Calculated properties

Task: estimate the DFT (r2SCAN) result for Cl migration by the interstitial mechanism in RuO2 (P42/mnm) (at rest Cl takes a site of O and pushes that atom out, at the highest saddle for diffusion along [001], Cl next to 5 O and 3 Ru, host O displaced off the lattice sites) (remark: run without spin, though r2SCAN would give the crystal moments).
Answer: shortest Cl-O distance 2.02 Å, shortest Cl-Ru distance 2.27 Å, distance of Cl from the nearest ideal O site (a vacated one) 1.24 Å and length of Cl's hop 0.91 Å